Compound, Symmetry, Case, Functional, Remark, Result
copper, Fm-3m, "freestanding (111) thin film (t = 1.24 nm), 6 atomic layers, with 9 F atoms/nm² adsorbed in an ordered layer on the top face, 300 K, current along [10-1]", RPBE on rescaled r²SCAN geometries, not checked against measurements, ballistic conductance per unit width at E − EF = -0.2 eV 12.6 G₀/nm; ballistic conductance per unit width at E − EF = -0.1 eV 12.9 G₀/nm; ballistic conductance per unit width at E − EF = +0.1 eV 14.1 G₀/nm; ballistic conductance per unit width at E − EF = +0.2 eV 14.2 G₀/nm
a-HfO2 (6.7 OH/nm²), -, "reaction O-H* + Ru(EtCp)2 → O-Ru(EtCp)* + EtCpH (Ru(EtCp)2 = bis(ethylcyclopentadienyl)ruthenium) at a full inhibitor layer of (dimethylamino)trimethylsilane (bound by SiMe3(NMe2) + H* → SiC3H9* + C2H7N; 2.5 per nm²), 1.19 nm² cell", ωB97M-V//r²SCAN+rVV10, not checked against measurements; an unconfirmed saddle; one patch of a glass that a learned potential made, "ETS relative to the separated reactants 2.27 eV; activation energy from the adsorbed state 3.32 eV; shift of the transition-state energy by the inhibitor, inhibited less uninhibited surface, each at its best site 1.36 eV"
the gas-phase ion-pair formation e⁻ + TiCpMe2 → TiMe2⁺ + Cp⁻ + e⁻, -, -, r²SCAN-D4//ωB97X-D3(BJ), not checked against measurements, 0 K thermochemical limit for the reaction 9.00 eV
aqueous Ge-O scission with F⁻ as the etching species (Ge(OH)2F-OGe(OH)3 cluster for GeO2), -, "3 further explicit waters, etchant at 1 mol/L, associative path", LC-ωPBE-D3(BJ)/SMD//B3LYP-D4, this method missed its lab check, "Gibbs energy of the third reaction intermediate (adduct) minus the summed Gibbs energies of the individual reactants at 25 °C 16.6 kJ/mol; fourth transition-state free energy with respect to infinitely separated reactants (germanium–oxygen bond cleavage, 25 °C) 17.1 kJ/mol; G(product complex) − G(separated reactants) at 25 °C -15.9 kJ/mol"
Ta(C2H5)I4(a) → TaI4(a) + C2H5(a) at the Al-terminated Al3Ta(110) surface, -, -, rev-vdW-DF2, -, breaking Ta-C bond distance at the TS 3.31 Å; magnitude of the imaginary frequency at the transition state in the rigid-slab approximation 39 1/cm; net charge on the adsorbate at the saddle point (Bader partitioning) -2.05 e; E_ZPE(TS) − E_ZPE(IS) 0.01 eV
Nb(110) with 0.8 Cl per nm² on its terrace, -, "etch step *NbCl + *Cl → NbCl2(g) (the Nb is an adatom, and takes Cl from the terrace), 1.23 nm² cell", r²SCAN+rVV10, not checked against measurements; the open-shell product is less sure, ΔE to the separated products 5.56 eV; energy change on desorption of the gaseous product 5.46 eV
a-In–Ga–Zn–O with cation ratio In:Ga:Zn = 1:3:6, -, "42 Zn atoms, defect-free, quenched sample 1", r²SCAN with semicore states, such values missed their lab check; a learned potential made the glass, average magnitude of the ⁶⁷Zn quadrupole coupling constant C_Q over all Zn atoms 23.3 MHz; mean absolute ⁶⁷Zn quadrupolar coupling constant C_Q over the 30 sites coordinated by 4 O atoms 23.0 MHz; mean absolute ⁶⁷Zn quadrupolar coupling constant C_Q over the 10 sites coordinated by 5 O atoms 18.4 MHz
Σ11 (113)[1-10] symmetric tilt grain boundary in fluorite NiSi2, -, -, r²SCAN, -, "radius of the largest interstitial hole, to the nearest nucleus 2.31 Å"
W, Im-3m, off-center F on W's site, RPBE, not checked against measurements, "site energy of F relative to its most favourable site, E_f − E_f,min 0.00 eV"
interstitial O in amorphous In-Ga oxide (In:Ga = 2:1), -, "at a site where it rests at charge 0 as a peroxide ion, with O bonded to Ga at 1.96 Å, Ga at 2.23 Å, and O bonded to Ga at 1.96 Å, In at 2.28 Å, Fermi level at the conduction band minimum, against ½O2", r²SCAN, "a learned potential made the glass; not checked against measurements, and a related check on crystals missed; one site in one model", energy required to form the defect in charge state 0 0.94 eV; energy required to form the defect in charge state -2 -0.17 eV
baddeleyite (zirconia), -, "interstitial N, in its lowest form at each charge", r²SCAN, not checked against measurements, "trace of the relaxation volume tensor for q = -1, EF at the VBM 7.0 Å^3; relaxation volume for q = -1, EF at the CBM 6.9 Å^3; linear strain dependence of the formation energy under in-plane biaxial tension on (001), defect charge -1, Fermi level pinned at the valence band edge -82 meV/%; rate of change of formation energy with axial tensile strain, stress applied along [100] only, charge -1, electron chemical potential at the valence band maximum -65 meV/%"
self-trapped holes (a peroxide at charge +2) in amorphous In-Ga-Zn oxide (In:Ga:Zn = 4:2:3), -, -, r²SCAN, "a learned potential made the glass; not checked against measurements, and a related check on crystals missed", standard deviation of the (+2/0) charge transition level across sites at the top of the valence band 0.18 eV; site-to-site spread (1σ) in the +2/0 transition level above Ev for sites at the top of the valence band 0.19 eV
reaction 4 CoAl(s) + Co(Me-amd)2(g) → 4 AlN(s) + 5 Co(s) + 7/2 C(s) + 9/2 CH4(g), -, "Me-amd: N,N'-dimethylacetamidinate", r²SCAN+rVV10//rev-vdW-DF2, "this method missed its lab check, putting depositions too far uphill", reaction energy without zero-point or thermal corrections -12.93 eV; Gibbs free energy of reaction at 200 °C and 1 bar partial pressure of each gas -14.71 eV; Gibbs free energy of reaction at 300 °C and 1 bar partial pressure of each gas -14.99 eV; Gibbs free energy of reaction at 400 °C and 1 bar partial pressure of each gas -15.27 eV
CH3CH2CH2CH3 adsorbed on Ru/Si-terminated CsCl-type RuSi(110), -, -, RPBE//rev-vdW-DF2, the same calculation in rev-vdW-DF2 missed its lab check, adsorption energy E_ads (negative = bound) 0.33 eV; ΔE_form (ref. CH4(g) and H2(g)) 2.71 eV
normal spinel magnesium aluminate, -, "As incorporated on the O sublattice, with the pure elements as reservoirs", HSE, not checked against measurements, formation energy at the VBM for charge state -1 14.46 eV
Si(001)-(2×1) surface terminated with hydrogen except at the reaction site, -, "band of the rock of GeH3 bonded to Ge (2 modes per cell) at the reacting site after the step GeH4(g) → GeH3* + H* (at the two atoms of one dimer (bare Si and bare Ge)), 2.4 nm² cell", GGA-PBEsol, "not checked against measurements; the product may have lower forms; rough, from few k-points", in-plane infrared intensity Ix + Iy per cell 4.5 km/mol
F-43m phase of InAs with S-for-As substitution at 6.25% of the As positions (doping level 1.1×10²¹ cm⁻³), -, "periodic array of neutral dopants, at the undoped r2SCAN+rVV10 lattice, no spin-orbit coupling", LAK on r²SCAN geometries, not checked against measurements, "dopant scattering strength for electrons 1.19 eV from the band edge at scattering vector 1.03 Å⁻¹, as rms matrix element times cell volume 54 eV Å³"
gas-phase dissociation InMe2(vinyl) → InMe2 + C2H3, -, -, B2GP-PLYP-D3(BJ)//ωB97X-D3(BJ), not checked against measurements, 0 K bond dissociation energy 3.07 eV
Al atom adsorbed on the Al-terminated (112) surface of Al4Ca (space group I4/mmm), -, "ideal cut, lowest-energy termination", GGA-PBEsol, the same calculation in r2SCAN missed its lab check on pure metals' adatoms, "migration barrier parallel to [-110] 0.62 eV; E_f + Em, diffusion ∥ [-110], stoichiometric, 300 °C 1.08 eV; migration barrier perpendicular to [-110] 0.86 eV; diffusion activation energy Q = E_f + Em across [-110], stoichiometric crystal at 300 °C 1.33 eV"
gas-phase dissociation ZnEt2(NCMe)⁺ → ZnEt(NCMe) + C2H5⁺, -, NCMe: acetonitrile, ωB97M-V//ωB97X-D3(BJ), not checked against measurements, 0 K dissociation energy 3.88 eV
H-terminated Ge(111) (one H per surface Ge atom), -, "etch step (*Ge)3GeH + HF(g) → (*Ge)3GeF + H2(g) (HF replacing H), 1.25 nm² cell", r²SCAN+rVV10, -, "zero-point energy correction to the barrier relative to the adsorbed reactant -0.09 eV; ZPE(TS) − ZPE(separated reactants) -0.05 eV; change in zero-point energy upon adsorption, before reaction 0.04 eV; vibrational zero-point energy of the separated products relative to that of the separated reactants -0.12 eV"
a-SiO2 (4.1 OH/nm²), -, "reaction O-H* + MoO2Cl2 → O-MoO2Cl* + HCl at a full inhibitor layer of aniline (bound by aniline + OH* → C6H6N* + H2O; 3.4 per nm²), 1.45 nm² cell", r²SCAN+rVV10, one patch of a glass that a learned potential made; the slab has a lower form, transition-state Bader charge of the reacting O atom -1.50 e; transition-state Bader charge of the reacting H atom 0.46 e; transition-state Bader charge of the reacting Mo atom 2.57 e; transition-state Bader charge of the reacting Cl atom -0.48 e
"N atom transfer from adsorbed CCN to the Si-terminated (112) surface of tetragonal MoSi2, leaving C2*", -, -, r²SCAN+rVV10//rev-vdW-DF2, not checked against measurements; the surface itself rearranges, reaction energy with each species adsorbed separately 0.45 eV
bond-breaking attack of two HF on the Si–Si bond of the Si model cluster Si(SiH3)F2-SiH3 in water, -, "3 further explicit waters, etchant at 1 mol/L, its parts already together, associative path", ωB97M-V/SMD//B3LYP-D4, this method missed its lab check, "free energy of the pre-reaction complex with respect to the isolated reactants at 25 °C 25.2 kJ/mol; Gibbs energy of activation Δ‡G for TS1 measured from the isolated reactants (formation of the Si-F bond, 25 °C) 27.3 kJ/mol; ΔG of the adduct intermediate with respect to the separate reactants at 25 °C 24.4 kJ/mol; G_rel of TS2 (Si–Si scission + 3 H transfers, 25 °C, zero at isolated reactants) 89.6 kJ/mol; G(product complex) − G(separated reactants) at 25 °C -120.4 kJ/mol"